Simulation summary

At the DFT (r2SCAN) level, interstitial C close to the interfaces between SiO2 and both polar basal faces of 4H-SiC (model 3) (0.6 Å into the amorphous SiO2 from interface 2, the C face, (000-1), of 4H-SiC against SiO2, bonded to 1 C + 1 O at charge +2, bonded to 1 C + 1 H + 1 O + 1 Si at charge -2) (remark: one site in one model; shallow levels aren't counted; includes a wider rearrangement of the stack) shows a stable charge with the Fermi level at the VBM of 4H-SiC of 2 e and a stable charge with the Fermi level at the CBM of 4H-SiC of 0.00 e.